Simulation summary

According to DFT (PBEsol), the (11-20) surface plane of YVN2 in P6_3/mmc (4.6 Å slab) has a surface energy σ of 2.18 J/m2.

At the DFT-LDA level, a neutral Pd vacancy in Ca2PtPdSn4 in Amm2 (32-atom cell, from the pure elements) (remark: doubtful: it includes the strain energy of another functional's geometry) shows a defect formation enthalpy ΔHf of 2.00 eV.

According to DFT (r2SCAN), the (100) surface plane of La4SnSe3 in I4/mmm (15.4 Å slab) has a surface energy σ of 0.56 J/m2.

According to DFT (r2SCAN), Ti2TaMo6 in C2/m has a near-Fermi-level density of states (DOS, window half-width ≈ 0.2 eV) of 0.834 states/eV per atom.

According to MACE-MPA-0 (machine-learned potential), a neutral Ga vacancy (site 5 of 5) in Ga5P4Sb in Cm (30-atom cell, from the pure elements) has a defect formation enthalpy ΔHf of 2.52 eV.

According to DFT (r2SCAN), the (11-20) surface of Sc4NiCu2Ga in R-3m (6.8 Å film) has an average nearest-neighbour interatomic distance of 2.682 angstrom, a film thickness (nucleus to nucleus) of 5.046 angstrom and a min. internuclear distance of 2.517 angstrom.

When InS (orthorhombic, Pnnm) is measured, the band gap is 1.9 eV. At the HSE06+D3 level, InS in R-3m shows a calculated band gap Eg of 1.73 eV.

At the rev-vdW-DF2 level, W on the Zr site in WC-type ZrTe (on 1 of 18 sublattice sites) shows a near-Fermi-level density of states (DOS, window half-width ≈ 0.4 eV) of 0.400 states/eV per atom.

At the EV93 level, the (100) surface plane of Hg2ZnO3 in Cmc2_1 (10.5 Å slab) shows an ionisation energy of 4.54 eV.

At the DFT (r2SCAN) level, the (11-20) surface plane of Au5In2Sb2 in P-3m1 (8.2 Å slab) shows a near-Fermi-level density of states (DOS, window half-width ≈ 0.2 eV) of 0.399 states/eV per atom.

According to HISS, the (110) surface plane of Sc5ZrAu4 in P4/mmm (4.7 Å slab) (remark: doubtful: it includes the strain energy of another functional's geometry) has a surface energy σ of 1.20 J/m2.

According to DFT (r2SCAN), Fe3Al2Si3 in P-1 has an E_form of -0.30 eV per atom.

At the TASK level, the (010) surface plane of BaLaNO in Pca2_1 (8.6 Å slab) shows an ionisation energy of 0.93 eV.

At the DFT (r2SCAN) level, a neutral Cu vacancy defect (14-fold site) in Mg5RhCu4 in P4/mmm (cell size N_atoms = 40) shows an average outward displacement of the defect's nearest neighbors of -0.005 angstrom and a largest displacement of a host atom of 0.076 angstrom.

According to r2SCAN+rVV10, Ti2TaNbAl10Hg2 in P4mm (intermediate defect pair) (remark: doubtful: it includes the strain energy of another functional's geometry) has an energy of the pair relative to the two isolated defects of -0.658 eV.

At the r2SCAN+SOC level, the (11-20) surface of Ba2Au3 in R-3m (11.9 Å film) shows a work function of 2.78 eV.

According to PET-MAD-S 1.6 (machine-learned potential), S on the Se site in RbPt2Se3 in R-3m (on 1 of 12 sublattice sites) has a substitution energy of -0.13 eV.

At the SevenNet-0 (machine-learned potential) level, the (311) surface plane of L12 MnPt3 in Pm-3m (4.7 Å slab) shows a surface energy σ of 1.67 J/m2.

At the DFT (r2SCAN) level, a neutral Nb self-interstitial in Sc2TaNbO8 in P2 (24-atom simulation cell, with respect to the elemental phases) shows a defect formation enthalpy ΔHf of 3.81 eV.

At the r2SCAN+D3(BJ) level, Te on the Cl site (next to 1 Ag) in tetragonal double perovskite Cs2AgAuCl6 (on 1 of 24 sublattice sites) shows a calculated ε(lowest unoccupied) − ε(highest occupied) of 0.000 eV.

According to r2SCAN-L, Sr3PtAlIn2Sn2 in Amm2 has an E_form of -0.64 eV per atom.

According to HISS, Ta on the In site (6-fold site) in Ni2In3 in P-3m1 (on 1 of 18 sublattice sites) has a near-Fermi-level density of states (DOS, window half-width ≈ 0.4 eV) of 0.275 states/eV per atom.

According to rMS-RPBEl, Ni9GeSb2 in P4/mmm has a near-Fermi-level density of states (DOS, window half-width ≈ 0.4 eV) of 0.718 states/eV per atom.

At the HSEsol level, Ga on the Ge site (site 1 of 2) in SrMgRh2Ge2 in P4mm (on 1 of 8 sublattice sites) shows a near-Fermi-level density of states (DOS, window half-width ≈ 0.4 eV) of 0.307 states/eV per atom.

At the DFT (PBEsol) level, Ge on the As site in SrPdCuAsSb in Cmme (on 1 of 6 sublattice sites) shows a near-Fermi-level density of states (DOS, window half-width ≈ 0.4 eV) of 0.407 states/eV per atom.

At the DFT (r2SCAN) level, YAgPb2S4 in P2/m (remark: doubtful) shows a hole effective mass (harmonic mean over directions) of 0.433 m_e.

According to hybrid DFT (HSE06), the (100) surface of MgTi2Pt2 in P4/mbm (11.3 Å film) (remark: doubtful: it includes the strain energy of another functional's geometry) has a surface energy σ of 2.27 J/m2.

At the DFT-LDA level, the (110) surface plane of TiNbMoZn in P4mm (4.6 Å slab) (remark: doubtful: it includes the strain energy of another functional's geometry) shows a surface energy σ of 2.52 J/m2.

At the BEEF-vdW level, scheelite-type BaWO4 shows a calculated largest energy gap near the Fermi level of 4.876 eV and a calculated ε(lowest unoccupied) − ε(highest occupied) of 4.876 eV.

At the r2SCAN+rVV10 level, a neutral O self-interstitial in PtPbAsO6 in P312 (27-atom simulation cell, with respect to the elemental phases) shows a defect formation enthalpy ΔHf of 1.66 eV.

According to r2SCAN+D3(BJ), TiMoSe2Te2 in C2/m has a mean separation ⟨d⟩ between titanium and its 6 closest neighbors of 2.659 angstrom.

According to DFT (r2SCAN), Ca2Pt4GaSi3 in C222 has a near-Fermi-level density of states (DOS, window half-width ≈ 0.4 eV) of 0.460 states/eV per atom.